Computed values

According to optB88-vdW//rev-vdW-DF2, the reaction Co(CH2CHCH2)(CO)3(g) + 3/2 HCHO(g) → Co(s) + 3/2 C2H2(g) + 9/2 CO(g) + 5/2 H2(g) (remark: this method missed its lab check, putting depositions too far uphill) has an electronic reaction energy of 6.36 eV, a reaction free energy with each gas at 1 bar (200 °C) of 1.66 eV, a reaction free energy with each gas at 1 bar (300 °C) of 0.84 eV and a reaction free energy with each gas at 1 bar (400 °C) of 0.01 eV.